Crystal & System & Functional & Remark & Result \\
\hline
gaseous Sr(O2CH)2 & name: bis(formato)strontium & ωB97M-V//ωB97X-D3(BJ) & not checked against measurements & vertical ionization energy 10.60 eV; adiabatic ionization energy (the cation is rearranged) 9.59 eV; adiabatic electron affinity 0.29 eV; anion vertical detachment energy 0.57 eV \\
gaseous Pd(acac) & name: (acetylacetonato)palladium & B2GP-PLYP-D3(BJ)//ωB97X-D3(BJ) & not checked against measurements & vertical ionization energy 8.07 eV; adiabatic ionization energy 7.52 eV; vertical electron affinity 0.73 eV; adiabatic electron affinity 0.93 eV; anion vertical detachment energy 1.57 eV \\
gaseous LuF & name: lutetium monofluoride & PBE0-D3(BJ)//ωB97X-D3(BJ) & not checked against measurements & vertical ionization energy 7.09 eV; adiabatic ionization energy 7.04 eV \\
gaseous V(NMe2)4 & name: tetrakis(dimethylamido)vanadium & PBE0-D3(BJ)//ωB97X-D3(BJ) & not checked against measurements & vertical ionization energy 6.67 eV; adiabatic ionization energy 5.92 eV; adiabatic electron affinity 0.49 eV; anion vertical detachment energy 1.00 eV \\
gaseous AlH2(NH2) & name: amidodihydridoaluminium & CCSD(T)//ωB97X-D3(BJ) & - & vertical ionization energy 10.15 eV \\
gaseous Mg(vinyl)Cl & name: chloro(vinyl)magnesium & B2GP-PLYP-D3(BJ)//ωB97X-D3(BJ) & not checked against measurements & vertical ionization energy 9.93 eV; adiabatic ionization energy 8.98 eV; adiabatic electron affinity 0.62 eV; anion vertical detachment energy 1.29 eV \\
gaseous SnEt3 & name: triethyltin & r²SCAN-D4//ωB97X-D3(BJ) & not checked against measurements & vertical ionization energy 6.94 eV; adiabatic ionization energy 6.18 eV; vertical electron affinity 0.90 eV; adiabatic electron affinity 1.55 eV; anion vertical detachment energy 1.86 eV \\
gaseous B(CH2tBu)Cl2 & name: dichloro(neopentyl)borane & r²SCAN-D4//ωB97X-D3(BJ) & this method's mean absolute error is over its lab check's limit & vertical ionization energy 10.00 eV \\
gaseous WOF4 & name: tetrafluorooxotungsten & ωB97M-V//ωB97X-D3(BJ) & not checked against measurements & vertical ionization energy 14.09 eV; adiabatic ionization energy 12.84 eV; vertical electron affinity 1.99 eV; adiabatic electron affinity 2.49 eV; anion vertical detachment energy 3.14 eV \\
gaseous CHF2CHF & name: 1,2,2-trifluoroethyl radical & r²SCAN-D4//ωB97X-D3(BJ) & not checked against measurements & vertical ionization energy 9.98 eV; vertical electron affinity 0.18 eV; adiabatic electron affinity (the anion is in loosely held pieces) 1.65 eV; anion vertical detachment energy (the anion is in loosely held pieces) 4.07 eV \\
gaseous CF3OO & name: trifluoromethylperoxyl radical & CCSD(T)//ωB97X-D3(BJ) & not checked against measurements & vertical ionization energy 12.11 eV; adiabatic ionization energy (the cation is in loosely held pieces) 10.51 eV; vertical electron affinity 1.63 eV; anion vertical detachment energy 3.10 eV \\
gaseous GaHMeCl & name: chlorohydrido(methyl)gallium & B2GP-PLYP-D3(BJ)//ωB97X-D3(BJ) & - & vertical ionization energy 10.45 eV \\
gaseous SiF2(NHMe) & name: difluoro(methylamido)silicon & ωB97M-V//ωB97X-D3(BJ) & not checked against measurements & vertical ionization energy 8.45 eV; adiabatic ionization energy 7.18 eV; vertical electron affinity 0.95 eV; adiabatic electron affinity 1.83 eV; anion vertical detachment energy 2.61 eV \\
gaseous BI2 & name: boron diiodide & B2GP-PLYP-D3(BJ)//ωB97X-D3(BJ) & not checked against measurements & vertical ionization energy 7.74 eV; vertical electron affinity 0.90 eV; adiabatic electron affinity 1.75 eV; anion vertical detachment energy 2.54 eV \\
gaseous TiClBr2 & name: dibromochlorotitanium & B2GP-PLYP-D3(BJ)//ωB97X-D3(BJ) & - & vertical ionization energy 8.61 eV \\
gaseous SbH2 & name: antimony dihydride & r²SCAN-D4//ωB97X-D3(BJ) & not checked against measurements & vertical ionization energy 8.87 eV; adiabatic ionization energy 8.88 eV; vertical electron affinity 1.25 eV; adiabatic electron affinity 1.27 eV; anion vertical detachment energy 1.26 eV \\
gaseous S2F2 & name: disulfur difluoride & ωB97M-V//ωB97X-D3(BJ) & - & vertical ionization energy 10.90 eV; adiabatic ionization energy 10.24 eV; adiabatic electron affinity 1.20 eV \\
gaseous NbOCl2 & name: dichlorooxoniobium & r²SCAN-D4//ωB97X-D3(BJ) & not checked against measurements & vertical ionization energy 8.92 eV; adiabatic ionization energy 8.53 eV; vertical electron affinity 1.74 eV \\
gaseous ZnHF & name: fluorohydridozinc & r²SCAN-D4//ωB97X-D3(BJ) & not checked against measurements & vertical ionization energy 12.50 eV; adiabatic ionization energy 12.19 eV; adiabatic electron affinity 0.16 eV; anion vertical detachment energy 1.18 eV \\
gaseous MgCl(NHMe) & name: chloro(methylamido)magnesium & B2GP-PLYP-D3(BJ)//ωB97X-D3(BJ) & not checked against measurements & vertical ionization energy 8.37 eV; adiabatic ionization energy 8.08 eV; vertical electron affinity 0.11 eV; adiabatic electron affinity 0.67 eV; anion vertical detachment energy 1.35 eV \\
gaseous FeH(CO) & name: carbonylhydridoiron & PBE0-D3(BJ)//ωB97X-D3(BJ) & not checked against measurements & vertical ionization energy 8.54 eV; adiabatic ionization energy 7.89 eV; vertical electron affinity 0.62 eV; adiabatic electron affinity 0.80 eV; anion vertical detachment energy 0.94 eV \\
gaseous Cu(CO)3 & name: tricarbonylcopper & r²SCAN-D4//ωB97X-D3(BJ) & not checked against measurements & vertical ionization energy 6.68 eV; adiabatic ionization energy 6.74 eV; vertical electron affinity 1.01 eV; adiabatic electron affinity 1.23 eV; anion vertical detachment energy 1.21 eV \\
gaseous Si(OEt)4 & name: tetraethoxysilane (TEOS) & PBE0-D3(BJ)//ωB97X-D3(BJ) & not checked against measurements & vertical ionization energy 9.45 eV; adiabatic ionization energy 9.07 eV \\
gaseous SiF(OH)2 & name: fluorodihydroxosilicon & r²SCAN-D4//ωB97X-D3(BJ) & not checked against measurements & vertical ionization energy 8.98 eV; adiabatic ionization energy 7.57 eV; vertical electron affinity 0.72 eV; adiabatic electron affinity 1.40 eV; anion vertical detachment energy 2.35 eV \\
gaseous c-C4F8 & name: octafluorocyclobutane & PBE0-D3(BJ)//ωB97X-D3(BJ) & - & vertical ionization energy 11.74 eV; adiabatic ionization energy 11.07 eV \\
gaseous Bi(NMe2) & name: (dimethylamido)bismuth & r²SCAN-D4//ωB97X-D3(BJ) & not checked against measurements; a ground state's spin is unsure & vertical ionization energy 6.87 eV; adiabatic ionization energy 6.83 eV; vertical electron affinity 0.85 eV; adiabatic electron affinity 1.02 eV \\
gaseous HfCl3(Me-amd) & name: trichloro(N,N'-dimethylacetamidinato)hafnium & B2GP-PLYP-D3(BJ)//ωB97X-D3(BJ) & not checked against measurements & vertical ionization energy 8.74 eV; adiabatic ionization energy 8.36 eV; vertical electron affinity 0.01 eV; adiabatic electron affinity 0.52 eV; anion vertical detachment energy 1.63 eV \\
gaseous Ti(NH2)2 & name: diamidotitanium & PBE0-D3(BJ)//ωB97X-D3(BJ) & not checked against measurements & vertical ionization energy 6.48 eV; adiabatic ionization energy 6.34 eV; vertical electron affinity 0.27 eV; adiabatic electron affinity 0.32 eV; anion vertical detachment energy 0.34 eV \\
gaseous PFCl & name: chlorofluorophosphorus & PBE0-D3(BJ)//ωB97X-D3(BJ) & not checked against measurements & vertical ionization energy 9.05 eV; adiabatic ionization energy 8.83 eV; vertical electron affinity 0.85 eV; adiabatic electron affinity 1.08 eV; anion vertical detachment energy 1.31 eV \\
gaseous CdH & name: cadmium monohydride & r²SCAN-D4//ωB97X-D3(BJ) & not checked against measurements & vertical ionization energy 7.76 eV; adiabatic ionization energy 7.73 eV; vertical electron affinity 0.78 eV; adiabatic electron affinity 0.90 eV; anion vertical detachment energy 0.98 eV \\
gaseous W(NH2)2 & name: diamidotungsten & PBE0-D3(BJ)//ωB97X-D3(BJ) & not checked against measurements; a ground state's spin is unsure & vertical ionization energy 7.42 eV; adiabatic ionization energy 6.47 eV; vertical electron affinity 0.48 eV; adiabatic electron affinity 0.54 eV \\
gaseous SbOF3 & name: trifluorooxoantimony & r²SCAN-D4//ωB97X-D3(BJ) & not checked against measurements & vertical ionization energy 12.05 eV; adiabatic ionization energy 11.47 eV; vertical electron affinity 1.78 eV; adiabatic electron affinity 2.99 eV; anion vertical detachment energy 4.28 eV \\